First-principles data

Si<sub>3</sub>H<sub>8</sub>* on acac-precovered CoSi(100) (mixed Co–Si termination, 2.6 acac ligands/nm²), 1.56 nm² cell, acac: acetylacetonate
functional: rev-vdW-DF2
remark: an adsorbate has partly split; it may split as it lands
minimum bond length from adsorbed-species silicon to surface cobalt: 2.27 angstrom
minimum bond length from adsorbed-species hydrogen to surface cobalt: 1.52 angstrom
nearest-neighbor distance from adsorbate Si to surface Si: 2.40 angstrom
longest Si-H bond length in the adsorbate: 1.91 angstrom
largest Si-Si bond length inside the adsorbate: 2.67 angstrom

SiH<sub>3</sub>SiH<sub>2</sub>SiH<sub>2</sub>/CoSi<sub>2</sub>(111) (Si-terminated) with 4.0 Cp/nm² preadsorbed, surface cell area 1.49 nm²
functional: rev-vdW-DF2
remark: the layer has a lower arrangement that the search missed
minimum bond length from adsorbed-species silicon to surface cobalt: 2.29 angstrom
nearest-neighbor distance from adsorbate Si to surface Si: 2.67 angstrom
longest Si-H bond length in the adsorbate: 1.55 angstrom
largest Si-Si bond length inside the adsorbate: 2.38 angstrom